First-principles data

With PET-MAD-S 1.6 (machine-learned potential), we obtain for Mo₆IrAl (P4/mmm, #123) an elastic stiffness c44 of 93.31 GPa, a VRH Poisson's ratio of 0.346, a speed of sound (longitudinal, polycrystalline) of 5.221 km/s, a transverse wave speed c_T in a polycrystalline solid of 2.532 km/s and a Debye temperature from elastic constants of 341.9 K.
With PET-OMAD-S (machine-learned potential), we obtain for ZrPd2Zn (P63/mmc) an elastic stiffness c44 of 31.32 GPa, a VRH Poisson's ratio of 0.367, a speed of sound (longitudinal, polycrystalline) of 4.642 km/s, a transverse wave speed c_T in a polycrystalline solid of 2.130 km/s and a Debye temperature from elastic constants of 280.1 K.
Calculations on YPtZnAl₂ (I4mm, #107) with PET-MAD-S 1.6 (machine-learned potential) yield an elastic stiffness c44 of 42.35 GPa, a VRH Poisson's ratio of 0.365, a speed of sound (longitudinal, polycrystalline) of 4.305 km/s, a transverse wave speed c_T in a polycrystalline solid of 1.984 km/s and a Debye temperature from elastic constants of 252.2 K.
With PBEsol, we obtain for NaSnSb (R3m, #160) an elastic stiffness c44 of 10.57 GPa, a VRH Poisson's ratio of 0.280, a speed of sound (longitudinal, polycrystalline) of 3.001 km/s, a transverse wave speed c_T in a polycrystalline solid of 1.660 km/s and a Debye temperature from elastic constants of 174.6 K.
Calculations on LaIrPoO₆ (P312, #149) with PET-MAD-S 1.6 (machine-learned potential) yield an elastic stiffness c44 of 45.72 GPa, a VRH Poisson's ratio of 0.348, a speed of sound (longitudinal, polycrystalline) of 4.617 km/s, a transverse wave speed c_T in a polycrystalline solid of 2.229 km/s and a Debye temperature from elastic constants of 303.7 K.
With GFN1-xTB (tight binding), we obtain for SnGe₄Si₇ (P3m1, #156) an elastic stiffness c44 of 31.08 GPa, a VRH Poisson's ratio of 0.299, a Vickers hardness (empirical model) of 5.321 GPa, a speed of sound (longitudinal, polycrystalline) of 5.850 km/s, a transverse wave speed c_T in a polycrystalline solid of 3.133 km/s and a Debye temperature from elastic constants of 364.4 K.
With PBEsol, we obtain for YHfCu (P4/nmm, #129) an elastic stiffness c44 of 31.97 GPa, a VRH Poisson's ratio of 0.317, a speed of sound (longitudinal, polycrystalline) of 3.904 km/s, a transverse wave speed c_T in a polycrystalline solid of 2.019 km/s and a Debye temperature from elastic constants of 242.2 K.
Calculations on ScRuCoP₂ (I4̄m2, #119) with PET-OMat-S (machine-learned potential) yield an elastic stiffness c44 of 72.22 GPa, a VRH Poisson's ratio of 0.296, a speed of sound (longitudinal, polycrystalline) of 6.728 km/s, a transverse wave speed c_T in a polycrystalline solid of 3.622 km/s and a Debye temperature from elastic constants of 501.3 K.
Calculations on Hf₂MoPd (P4/mmm, #123) with PET-MAD-S 1.6 (machine-learned potential) yield an elastic stiffness c44 of 53.71 GPa, a VRH Poisson's ratio of 0.340, a speed of sound (longitudinal, polycrystalline) of 4.006 km/s, a transverse wave speed c_T in a polycrystalline solid of 1.971 km/s and a Debye temperature from elastic constants of 250.7 K.
Calculations on SrGe2Se3 (P-3m1) with PET-OMat-S (machine-learned potential) yield an elastic stiffness c44 of 45.58 GPa, a VRH Poisson's ratio of 0.242, a speed of sound (longitudinal, polycrystalline) of 4.265 km/s, a transverse wave speed c_T in a polycrystalline solid of 2.490 km/s and a Debye temperature from elastic constants of 278.6 K.
Calculations on Nb₄B₂SnTe (P6̄m2, #187) with MACE-MPA-0 (machine-learned potential) yield an elastic stiffness c44 of 101.7 GPa, a VRH Poisson's ratio of 0.285, a speed of sound (longitudinal, polycrystalline) of 5.904 km/s, a transverse wave speed c_T in a polycrystalline solid of 3.237 km/s and a Debye temperature from elastic constants of 423.3 K.
Calculations on PdPtNi₂Ge₂ (P4mm, #99) with PET-OMat-S (machine-learned potential) yield an elastic stiffness c44 of 34.22 GPa, a VRH Poisson's ratio of 0.390, a speed of sound (longitudinal, polycrystalline) of 4.481 km/s, a transverse wave speed c_T in a polycrystalline solid of 1.903 km/s and a Debye temperature from elastic constants of 266.6 K.
Calculations on ordered ZnSe₀.₁₂₅Te₀.₈₇₅ (P4̄2m, #111) with Stillinger-Weber (force field) yield an elastic stiffness c44 of 26.24 GPa, a VRH Poisson's ratio of 0.326, a speed of sound (longitudinal, polycrystalline) of 3.936 km/s, a transverse wave speed c_T in a polycrystalline solid of 1.999 km/s and a Debye temperature from elastic constants of 220.7 K.
Calculations on Cu₈Al (I4/mmm, #139) with EAM (force field) yield an elastic stiffness c44 of 45.16 GPa, a VRH Poisson's ratio of 0.381, a speed of sound (longitudinal, polycrystalline) of 4.064 km/s, a transverse wave speed c_T in a polycrystalline solid of 1.785 km/s and a Debye temperature from elastic constants of 259.7 K.
With PET-MAD-S 1.6 (machine-learned potential), we obtain for VSiC₂ (R3m, #160) an elastic stiffness c44 of 81.59 GPa, a VRH Poisson's ratio of 0.295, a speed of sound (longitudinal, polycrystalline) of 9.591 km/s, a transverse wave speed c_T in a polycrystalline solid of 5.170 km/s and a Debye temperature from elastic constants of 775.3 K.
Calculations on Ba₃Lu₄O₉ (R32, #155) with MACE-MPA-0+D3(BJ) (machine-learned potential) yield an elastic stiffness c44 of 45.35 GPa, a VRH Poisson's ratio of 0.285, a speed of sound (longitudinal, polycrystalline) of 4.846 km/s, a transverse wave speed c_T in a polycrystalline solid of 2.657 km/s and a Debye temperature from elastic constants of 349.5 K.